Task: estimate the HSE06 result for TlPa3O8 (space group P-3m1).
Answer: computed band gap 3.40 eV